compound  symmetry  case  method  remark  result
gas-phase dissociation GeMeCl⁺ → GeCl⁺ + CH3  -  -  ωB97M-V//ωB97X-D3(BJ)  not checked against measurements  ΔE of dissociation at 0 K 1.24 eV
a-InGaZnO4 (cooling rate 270 K/ps)  -  O atom (bonded to 1 In, 2 Ga and 1 Zn; 2.78 Å from the defect) at an O vacancy holding one H (charge +1; as H on metal; the missing O was bonded to 2 In and 1 Ga; nearest metals Ga at 1.9 Å, In at 2.1 Å, In at 2.5 Å, Ga at 3.5 Å and In at 3.5 Å)  r²SCAN  such values missed their lab check; a learned potential made the glass  ¹⁷O quadrupolar coupling constant C_Q 3.09 MHz; η (EFG) 0.61
amorphous Ta2O5 surface with an OH density of 4.7 nm⁻²  -  reaction C5H13O3Si* + H2O → C5H14O3Si + OH* at a full inhibitor layer of trimethoxy(propyl)silane (bound by Si(nPr)(OMe)3 + H* → SiC5H13O2* + CH4O; 1.6 per nm²), supercell area 1.27 nm², p_gas = 10 Pa  transition-state theory on HSE06-D3(BJ)//r²SCAN+rVV10  r2SCAN+rVV10 missed its lab check on layers' densities and losses; one patch of a glass that a learned potential made; the loss may only thin the layer; the slab has a lower form  log₁₀ of the net reaction rate per surface site (s⁻¹) at 150 °C, side reactions ignored -10.4; log₁₀ of the net reaction rate per surface site (s⁻¹) at 250 °C, side reactions ignored -6.6; log₁₀ of the net reaction rate per surface site (s⁻¹) at 350 °C, side reactions ignored -4.8; log₁₀ of the net reaction rate per surface site (s⁻¹) at 450 °C, side reactions ignored -3.9
In3AlAs4  P-43m  Ge on As's site, an ordered alloy, with the pure elements as reservoirs  HSE06  not converged with the cell's size; not checked against measurements  E_form at the VBM (q = 0) 1.95 eV
decomposition of surface-bound CH2CHC to surface-bound CHCHC and hydrogen adatom on Mo(110)  -  -  optB88-vdW//rev-vdW-DF2  the same calculation in rev-vdW-DF2 missed its lab check  intrinsic activation energy of the surface step, from the adsorbed reactant 0.47 eV
FeSi-type ruthenium monosilicide  P213  I at the Si position (I_{Si})  DD-RSH-CAM  -  d_min(I–Ru), q = +3 2.46 Å; iodine displacement from the lattice site in the +3 charge state 0.04 Å; d_min(I–Ru), q = +2 2.48 Å; iodine displacement from the lattice site in the +2 charge state 0.01 Å; d_min(I–Ru), q = +1 2.49 Å; iodine displacement from the lattice site in the +1 charge state 0.03 Å
gas-phase dissociative ionization e⁻ + SiH2MeCl → SiH2Me + Cl⁺ + 2 e⁻  -  -  B2GP-PLYP-D3(BJ)//ωB97X-D3(BJ)  not checked against measurements  thermochemical threshold at 0 K 17.63 eV
hydroxylated α-Al2O3(0001) surface with 15.3 bridging OH groups per nm²  -  O atom (in C2H6AlO3; bonded to C and O; accepting an H bond from O) of the adsorbed product of the step O-AlMe2* + O3 → O-AlMe(OOOMe)* (earlier: AlMe3 monomer binds at O-H and loses Me as CH4), surface concentration Γ = 0.73 nm⁻²  r²SCAN on r²SCAN+rVV10 geometries  the product may have lower forms  Bader atomic charge q(O) in the electronic ground state -0.63 e